DFT results

According to DFT-r2SCAN, NbWMn6 (P3m1) has a net magnetic moment of 0.00 μB per atom.

According to DFT-r2SCAN, Pt2Au2ZrO5 (P2_1/m) has a net magnetic moment of 0.00 μB per atom.

According to rev-vdW-DF2, Au2AlP3S12 (P-42m) has a net magnetic moment of 0.00 μB per atom.

At the DFT-r2SCAN level, CuAl (C2/m) shows a net magnetic moment of 0.00 μB per atom.

At the DFT-HSE06 level, BaMgTe2 (Fdd2) shows a net magnetic moment of 0.00 μB per atom.

According to DFT-r2SCAN, RaRhCuH6 (P2_13) has a net magnetic moment of 0.00 μB per atom.

At the DFT-r2SCAN level, Nb5Si3H (I4/mcm) shows a net magnetic moment of 0.00 μB per atom.

At the optB86b-vdW level, carbon dioxide-III shows a net magnetic moment of 0.00 μB per atom.

At the DFT-r2SCAN level, Ta2ON2 (Pca2_1) shows a net magnetic moment of 0.00 μB per atom.

At the DFT-r2SCAN level, Sc4Mg3Ag3 (Pmm2) (remark: the magnetic order is undecided) shows a net magnetic moment of 0.00 μB per atom.

At the DFT-r2SCAN level, Mn2SiO4 (I4/mmm) shows a net magnetic moment of 0.00 μB per atom.

At the r2SCAN+rVV10 level, NbAsO3 (P2_1) shows a net magnetic moment of 0.00 μB per atom.

At the DFT-PBEsol level, Mg5Fe3H20 (I-4) shows a net magnetic moment of 0.00 μB per atom.

According to DFT-r2SCAN, BaGaGe (P3m1) has a net magnetic moment of 0.00 μB per atom.

According to r2SCAN+rVV10, Ca3IrO5 (Pnnm) has a net magnetic moment of 0.00 μB per atom.

At the DFT-r2SCAN level, SnGe2 (Imm2) shows a net magnetic moment of 0.00 μB per atom.

According to r2SCAN+U, SrLaCuMnO6 (R3) has a net magnetic moment of 0.00 μB per atom.

According to DFT-r2SCAN, AgAlTi2O6 (Pbam) has a net magnetic moment of 0.00 μB per atom.

At the DFT-r2SCAN level, SrAg2SnO4 (P-1) shows a net magnetic moment of 0.00 μB per atom.

At the DFT-r2SCAN level, SrAu4S3 (P4/nmm) shows a net magnetic moment of 0.00 μB per atom.

At the r2SCAN+rVV10 level, GeSeS (P2_1/c) shows a net magnetic moment of 0.00 μB per atom.

According to r2SCAN+rVV10, Ac3BiS3 (R3c) has a net magnetic moment of 0.00 μB per atom.

According to r2SCAN+U+rVV10, Cu2O(SeO4) (P4_12_12) has a net magnetic moment of 0.00 μB per atom.

According to DFT-r2SCAN, Sr3Ti4Si16N28 (P-43m) (remark: the magnetic order is undecided) has a net magnetic moment of 0.04 μB per atom.